First-principles data

Compound	Symmetry	Case	Functional	Remark	ω_max(Γ) [1/cm]
C24H18N6	P-1, No. 2	under 1 GPa pressure	PET-OMAD-S+D3(BJ) (machine-learned potential)	without LO-TO splitting	3110
AlCsTe2	C2/c, No. 15	-	SevenNet-l3i5 (machine-learned potential)	without LO-TO splitting	334
Mo2S2SeTe	P3m1, No. 156	(0001) in-plane biaxial strain of -2%	r2SCAN+D3(BJ)	without LO-TO splitting	444
BiLaLi2S4	P2/m, No. 10	-	MACE-MPA-0 (machine-learned potential)	without LO-TO splitting	270
MgTe3Zn2	I-4m2, No. 119	-	DFT-PBEsol	without LO-TO splitting	285
Ga2La	P6/mmm, No. 191	uniaxial ε_[1-100] = +2%, ε⊥ = 0	DFT-r2SCAN	without LO-TO splitting	239
ZrRhAu	I4mm	-	MACE-MPA-0 (machine-learned potential)	without LO-TO splitting	158
AsRuTe	P21, No. 4	-	PET-OMat-S (machine-learned potential)	without LO-TO splitting	281
Rb2AgHoF6	I4/m	-	SevenNet-l3i5 (machine-learned potential)	without LO-TO splitting	474
C6H3F3	C2/c, No. 15	under 3 GPa pressure	HSE06+D3(BJ)	without LO-TO splitting	3303
Cs2La2Se3Te	P3m1, No. 156	-	optPBE-vdW	without LO-TO splitting	174
MgMnSn2O6	R3	-	SevenNet-l3i5 (machine-learned potential)	without LO-TO splitting	586
bromoform (CHBr3)	P63	at 4.5 GPa	HSE06+D3	without LO-TO splitting	3182
As2HfSi2Zr	P4mm, No. 99	-	PET-OMAD-S (machine-learned potential)	without LO-TO splitting	325
LaSnO2Br	I4mm	-	DFT-PBEsol	without LO-TO splitting	417
Ca2CeIn9	I4/mmm, No. 139	-	SevenNet-l3i5 (machine-learned potential)	without LO-TO splitting	136
C6Mo2Si3Zr	P3m1, No. 156	-	PET-OMat-S (machine-learned potential)	without LO-TO splitting	795
Ca3Nb2O8	R-3m, No. 166	-	MACE-MPA-0 (machine-learned potential)	without LO-TO splitting	879
monoclinic CBr4	C2/c	at 4 GPa	rVV10	without LO-TO splitting	618
Al3AsP2	P3m1, No. 156	under 2 GPa pressure	DFT-PBEsol	without LO-TO splitting	446
AgAu2Ni3Sb2	Amm2, No. 38	-	PET-OMat-S (machine-learned potential)	without LO-TO splitting	235
C4H4N8O2	P21/c, No. 14	under 3 GPa pressure	PET-OMAD-S+D3(BJ) (machine-learned potential)	without LO-TO splitting	3205
Ga2Lu2PdPt3	P3m1, No. 156	-	MACE-MPA-0 (machine-learned potential)	without LO-TO splitting	190
Mg2SiTe4	I-42m, No. 121	-	SevenNet-l3i5+D3(BJ) (machine-learned potential)	without LO-TO splitting	385
CsIF2	R-3m	-	PET-MAD-S 1.6 (machine-learned potential)	without LO-TO splitting	476
BaNiTe2O8	R-3	-	SevenNet-0 (machine-learned potential)	without LO-TO splitting	767
GaInLa	P63/mmc, No. 194	-	PET-OMAD-S (machine-learned potential)	without LO-TO splitting	185
CH6F6N3Bi	R-3m, No. 166	-	rVV10	without LO-TO splitting	3539
Cu4PtU	F-43m, No. 216	-	DFT-PBEsol	without LO-TO splitting	328
CCuNO	Cmcm, No. 63	-	rVV10	without LO-TO splitting	2071
CsCdCO3H	P-6m2, No. 187	-	DFT-PBEsol	without LO-TO splitting	1420
Mg2S4SeZn3	I-4m2, No. 119	-	SevenNet-l3i5+D3(BJ) (machine-learned potential)	without LO-TO splitting	388